Calculated properties

Within PBEsol, tetragonal Ta₂VC₂Si (I4mm) is found to have a DOS within ~0.4 eV of EF of 0.415 states/eV per atom.